| crystal | space group | system | functional | remark | result |
|---|---|---|---|---|---|
| one V atom on free-standing monolayer 1T-HfSe2 with two Se vacancies, one in each face and as close as they can be | - | at the transition state for passing through | r2SCAN+rVV10 | the top is a crossing of two electronic states | magnitude of z relative to the sheet midplane 0.03 Å; net atomic charge of V from Bader analysis 0.61 e; nearest-neighbour V–Se distance 2.66 Å; nearest-neighbour V–Hf distance 2.81 Å; sheet deformation energy 0.67 eV |
| hexagonal La₂O₃ | P3̄m1 | Va_O, charge -2, spin 1, on the O site with 4 La at a mean 2.39 Å, about C3v symmetry, nucleus: O with 4 La at 2.31 to 2.44 Å, 2.42 Å from the atom with the most spin, mean of 3 alike | DD-PBE0 on HSE06 geometries | - | isotropic part of the ¹⁷O hyperfine tensor -1.47 MHz; b(¹⁷O) in A∥ = a + 2b -1.74 MHz; ¹⁷O quadrupole coupling constant 1.21 MHz; spin density integrated over the atom's Voronoi cell 0.133 electrons |
| IrH(PF₃)₂* → IrH(PF₃)* + PF₃* step on the Si-terminated IrSi(011) surface, indexed with b < a < c | - | - | harmonic transition-state theory on rev-vdW-DF2 | this method missed its lab check on barriers | lg(k_fwd/s⁻¹) at 200 °C 0.2; lg(k_fwd/s⁻¹) at 300 °C 2.5; lg(k_fwd/s⁻¹) at 400 °C 4.2; log10 of the backward rate constant in site⁻¹ s⁻¹ at 300 °C and unit coverages 2.8 |
| IrI(a) → Ir(a) + I(a) dissociation step on the Ir(111) facet | - | - | harmonic transition-state theory on rev-vdW-DF2 | this method missed its lab check on barriers | lg(k_fwd/s⁻¹) at 200 °C 8.1; lg(k_fwd/s⁻¹) at 300 °C 8.8; lg(k_fwd/s⁻¹) at 400 °C 9.4; log10 of the backward rate constant in site⁻¹ s⁻¹ at 300 °C and unit coverages 10.4 |